HSE06@PBE gives the ordered MgS0.5Se0.5(11-20) surface [R3m] (14.2 Å thick) an IP of 6.9 eV.